Calculated properties

Crystal, System, Theory, Remark, Result
F_O in amorphous In-Ga-Zn-O (In:Ga:Zn = 2:1:1), "EF = E_CBM, μ referenced to ½F2 and ½O2", HSE06 (relaxed in HSE06), a learned potential made the glass; not checked against measurements; some sites trap no further electrons, σ of the defect formation energy E^f over all sampled sites for q = +1 0.39 eV
"F at an interstitial site in low-density amorphous InGaZnO4, ρ = 4.75 g cm⁻³", "EF = E_CBM, μ = ½E(F2)", DFT-r2SCAN, a learned potential made the glass; not checked against measurements, σ of the defect formation energy E^f over all sampled sites for q = -1 0.21 eV
"fluorine interstitial defect in a-In-Zn-O, In/Zn = 2/1", "EF = E_CBM, μ = ½E(F2)", DFT-HSE06, a learned potential made the glass; not checked against measurements, σ of the defect formation energy E^f over all sampled sites for q = -1 0.29 eV
an O vacancy holding one H in amorphous In-Ga oxide (In:Ga = 1:5), "Fermi level at the conduction band minimum, against ½O2 and ½H2", HSE06 (relaxed in HSE06), "a learned potential made the glass; not checked against measurements; some of its traps are shallow in r2SCAN, and may ionise in a larger cell", σ of the defect formation energy E^f over all sampled sites for q = -1 0.38 eV
Cl at an interstitial site in amorphous In-Ga-Zn oxide (In:Ga:Zn = 1:1:4 at. ratio), "EF = E_CBM, μ = ½E(Cl2)", HISS, a learned potential made the glass; not checked against measurements, σ of the defect formation energy E^f over all sampled sites for q = -1 0.27 eV
Cl on O's site in amorphous In-Ga-Zn oxide (In:Ga:Zn = 1:3:6), "Fermi level at the conduction band minimum, against ½Cl2 and ½O2", DFT-r2SCAN, "a learned potential made the glass; not checked against measurements; some of its traps are shallow in r2SCAN, and may ionise in a larger cell", σ of the defect formation energy E^f over all sampled sites for q = -1 0.93 eV
N_O in amorphous In-Ga-Zn-O (In:Ga:Zn = 1:2:1), "EF = E_CBM, μ referenced to ½N2 and ½O2", DD-PBE0, "a learned potential made the glass; not checked against measurements, and a related check on crystals missed", σ of the defect formation energy E^f over all sampled sites for q = +1 0.57 eV; σ of the defect formation energy E^f over all sampled sites for q = -1 0.32 eV
H_O in a-InZnO (In:Zn = 1:5), "EF = E_CBM, μ referenced to ½O2 and ½H2", DFT-HSE06, a learned potential made the glass; not checked against measurements, σ of the defect formation energy E^f over all sampled sites for q = +1 0.34 eV
F_O in amorphous In-Ga-Zn-O (In:Ga:Zn = 2:2:1), "EF = E_CBM, μ referenced to ½F2 and ½O2", DFT-r2SCAN, a learned potential made the glass; not checked against measurements; some sites trap no further electrons, σ of the defect formation energy E^f over all sampled sites for q = +1 0.25 eV
"fluorine interstitial defect in a-In-Ga-O, In/Ga = 1/2", "EF = E_CBM, μ = ½E(F2)", HISS, a learned potential made the glass; not checked against measurements, σ of the defect formation energy E^f over all sampled sites for q = -1 0.32 eV
fluorine substituting for oxygen in amorphous indium gallium oxide with In:Ga = 3:1, "EF = E_CBM, μ referenced to ½F2 and ½O2", HSE06 (relaxed in HSE06), a learned potential made the glass; not checked against measurements; some sites trap no further electrons, σ of the defect formation energy E^f over all sampled sites for q = +1 0.40 eV
"hydrogen interstitial defect in a-In-Zn-O, In/Zn = 1/1", "EF = E_CBM, μ = ½E(H2)", HISS, a learned potential made the glass; not checked against measurements, σ of the defect formation energy E^f over all sampled sites for q = +1 0.23 eV
H_O in a-GaZnO (Ga:Zn = 1:1), "EF = E_CBM, μ referenced to ½O2 and ½H2", DD-PBE0, "a learned potential made the glass; not checked against measurements; some of its traps are shallow in r2SCAN, and may ionise in a larger cell", σ of the defect formation energy E^f over all sampled sites for q = -1 0.43 eV
two H sitting in one O vacancy of amorphous In-Ga oxide having In:Ga = 2:1, "EF = E_CBM, μ referenced to ½O2 and ½H2", DD-PBE0, a learned potential made the glass; not checked against measurements, σ of the defect formation energy E^f over all sampled sites for q = +2 0.41 eV; σ of the defect formation energy E^f over all sampled sites for q = 0 0.16 eV
O vacancy occupied by a single H atom in amorphous In-Ga-Zn-O (In:Ga:Zn = 2:3:1), "EF = E_CBM, μ referenced to ½O2 and ½H2", HSE06 (relaxed in HSE06), "a learned potential made the glass; not checked against measurements; some of its traps are shallow in r2SCAN, and may ionise in a larger cell", σ of the defect formation energy E^f over all sampled sites for q = -1 0.58 eV
an O vacancy holding one H in amorphous In-Ga-Zn oxide (In:Ga:Zn = 2:1:3), "Fermi level at the conduction band minimum, against ½O2 and ½H2", HISS, a learned potential made the glass; not checked against measurements, σ of the defect formation energy E^f over all sampled sites for q = +1 0.42 eV
F_O in amorphous In-Ga-Zn-O (In:Ga:Zn = 5:1:3), "EF = E_CBM, μ referenced to ½F2 and ½O2", HISS, a learned potential made the glass; not checked against measurements; some sites trap no further electrons, σ of the defect formation energy E^f over all sampled sites for q = +1 0.47 eV
interstitial O in amorphous In-Ga-Zn oxide (In:Ga:Zn = 1:3:2), "Fermi level at the conduction band minimum, against ½O2", DFT-r2SCAN, "a learned potential made the glass; not checked against measurements, and a related check on crystals missed", σ of the defect formation energy E^f over all sampled sites for q = 0 0.19 eV; σ of the defect formation energy E^f over all sampled sites for q = -2 0.35 eV
interstitial F in amorphous In-Ga-Zn oxide (In:Ga:Zn = 3:2:1), "Fermi level at the conduction band minimum, against ½F2", DFT-r2SCAN, a learned potential made the glass; not checked against measurements, σ of the defect formation energy E^f over all sampled sites for q = -1 0.25 eV
interstitial H in amorphous Ga-Zn oxide (Ga:Zn = 5:1), "Fermi level at the conduction band minimum, against ½H2", HISS, "a learned potential made the glass; not checked against measurements; some of its traps are shallow in r2SCAN, and may ionise in a larger cell", σ of the defect formation energy E^f over all sampled sites for q = -1 0.31 eV
Cl_O in amorphous In-Ga-Zn-O (In:Ga:Zn = 3:1:1), "EF = E_CBM, μ referenced to ½Cl2 and ½O2", DD-PBE0, "a learned potential made the glass; not checked against measurements; the sites that gave a value needn't be typical; some sites trap no further electrons; some of its traps are shallow in r2SCAN, and may ionise in a larger cell", σ of the defect formation energy E^f over all sampled sites for q = -1 0.85 eV
an O vacancy holding two H in amorphous In-Ga oxide (In:Ga = 1:1), "Fermi level at the conduction band minimum, against ½O2 and ½H2", DFT-r2SCAN, a learned potential made the glass; not checked against measurements, σ of the defect formation energy E^f over all sampled sites for q = +2 0.31 eV; σ of the defect formation energy E^f over all sampled sites for q = 0 0.21 eV
N_O in amorphous In-Ga-Zn-O (In:Ga:Zn = 1:4:1), "EF = E_CBM, μ referenced to ½N2 and ½O2", DFT-HSE06, "a learned potential made the glass; not checked against measurements, and a related check on crystals missed; a single hole may be bound too weakly", σ of the defect formation energy E^f over all sampled sites for q = 0 0.21 eV
interstitial H in amorphous In-Ga-Zn oxide (In:Ga:Zn = 4:2:3), "Fermi level at the conduction band minimum, against ½H2", HISS, "a learned potential made the glass; not checked against measurements; some of its traps are shallow in r2SCAN, and may ionise in a larger cell", σ of the defect formation energy E^f over all sampled sites for q = -1 0.50 eV